Computed values

When one Kr atom in Si$_{32}$P$_{4}$O$_{74}$ supercell representing PSG with Si/P = 8 (at one cell's bottleneck, in a ring of 9 Si and 9 O atoms, centred 1.37 Å from the nearest atom of the undisturbed glass, closest contact Kr to O 2.73 Å) is calculated with PBE0-D3(BJ) on r2SCAN+rVV10 geometries (remark: not checked against measurements; the glass is a bond-switching model), the permeation barrier (highest point on the lowest-barrier path through the glass, relative to the free gas) is 1.58 eV and the diffusion barrier (highest point on the lowest-barrier path through the glass, relative to the lowest-energy site) is 1.88 eV.
We ran r²SCAN on N on O's site in amorphous InGaZnO4 (cooled at 3 K/ps) (at an O site originally bonded to Ga at 1.88 Å, Zn at 2.02 Å, Zn at 2.10 Å, In at 2.29 Å) (remark: a learned potential made the glass; not checked against measurements, and a related check on crystals missed; a single hole may be bound too weakly; one site in one model; includes a lasting rearrangement of the glass) and found that its effective U parameter (correlation energy) is -0.27 eV.
We ran LAK with a full core hole on r2SCAN geometries on an O atom (neighbours Ga at 1.90 Å (which has 3 O), Ga at 1.90 Å (4 O), Zn at 2.01 Å (4 O); 2.37 Å from the defect) at an O vacancy (charge 0; the missing O was bonded to 1 Ga and 3 Zn; nearest metals Zn at 2.1 Å, Zn at 2.1 Å, Zn at 2.5 Å, Ga at 2.6 Å and Ga at 3.1 Å) in amorphous mixed oxide of indium, gallium and zinc in the atomic proportions 1:3:6 (remark: such values missed their lab check; a learned potential made the glass) and found that its O K-edge onset energy relative to that of the same atom in the defect-free cell is 0.39 eV and its O K-edge XAS spectral centroid relative to that of the same atom in the absence of the defect is -0.22 eV.
When the reaction CHC(C)O* + O* → CC(C)O* + OH* on the Mo(111) surface is calculated with RPBE//rev-vdW-DF2, the E$_{a}$ relative to separately adsorbed reactants is 1.58 eV.
When a free-standing 0.65 nm diameter [001] nanowire of CuAl2 in I4/mcm (11 atoms per repeat, as Al7Cu4, 300 K, current along the wire) is calculated with PBEsol on rescaled r2SCAN geometries (remark: not checked against measurements; partly reconstructed from the ideal cut), the ballistic conductance for a Fermi level shift of -0.2 eV is 2.96 G₀, the ballistic conductance for a Fermi level shift of -0.1 eV is 2.99 G₀, the ballistic conductance for a Fermi level shift of +0.1 eV is 2.31 G₀ and the ballistic conductance for a Fermi level shift of +0.2 eV is 0.448 G₀.
We ran scalar-relativistic LDA on a single gas-phase pair of neutral Ag and Re atoms (lowest electronic state found, head-on collision, by centre-of-mass energy) (remark: not checked against measurements) and found that its classical turning point at 300 eV is 0.963 Å, its classical turning point at 1000 eV is 0.732 Å and its classical turning point at 3000 eV is 0.539 Å.
When the Mo interstitial (Mo$_{i}$) in m-ZrO$_{2}$ is calculated with r2SCAN with HSE06 band edges (remark: a lower state may be missing; an unsure finite-size correction), the E$_{ZPL}$ (hole capture, initial charge +2) is 2.76 eV, the structural relaxation energy after a defect of charge +2 captures a hole is 0.90 eV, the ⟨ħω⟩ (h⁺ capture, initial q = +2) is 70 meV, the classical barrier ΔE$_{b}$ for non-radiative hole capture in the +2 charge state is 0.95 eV and the full width at half maximum of the emission band at 300 K for hole capture at charge +2 is 0.63 eV.
We ran optB88-vdW//rev-vdW-DF2 on a ZrSi$_{2}$(131) slab in Cmcm, orthorhombic (outer planes as cut: Zr/Si/Si/Zr at depths of 0.0/0.1/1.9/2.0 Å, axes: 3.7 × 14.8 × 3.7 Å) (remark: not checked against measurements) and found that its surface energy per unit area (at mid-range chemical potentials) is 2.23 J/m2.